DFT results

- ZnGa2S4 [Fd-3m]: HSE06 computed direct band gap 2.542 eV, reciprocal of the direction-averaged inverse hole effective mass 0.665 m0
- C9H5N [P-1], at 1.5 GPa: RS-DDH computed direct band gap 4.933 eV
- MgZn2SSe2 [Imm2]: B3PW91 computed direct band gap 3.117 eV
- C26H26S2 [P-1, No. 2], at 3 GPa: DD-r2SCANH computed direct band gap 3.628 eV
- Ba3SrNi4O8 [Imm2, No. 44], -0.5% uniaxial strain along [001]: HSE06 computed direct band gap 2.970 eV
- Ga4Al3PAs6 [R3m, No. 160]: r2SCAN-L computed direct band gap 1.225 eV
- InNF [C2/m, No. 12]: HSE06 computed direct band gap 3.303 eV
- B5N3As2 [Cm, No. 8]: HSE06 computed direct band gap 1.049 eV
- Na3VTe4 [R3m], at 4.5 GPa: HSE06 computed direct band gap 0.594 eV
- ilmenite-type LiNbO3, +3.6% shear strain between [1-100] and [0001]: HSE06 computed direct band gap 5.594 eV, ΔE vs. the undeformed cell 0.800 meV/atom, shear stress τ 0.628 GPa; vs experimental value: unstrained LiNbO3 (R3c): smallest direct gap 3.8 eV (single crystal, optical absorption)
- Ca5MgTe5S [Cm, No. 8], +1.5% biaxial strain in the (100) plane, other dimensions held: HSE12 computed direct band gap 3.061 eV
- Zn3InAlS6 [R3, No. 146], on the lattice of Zn3InAlSe6: GW (G0W0@HSE06) computed direct band gap 3.301 eV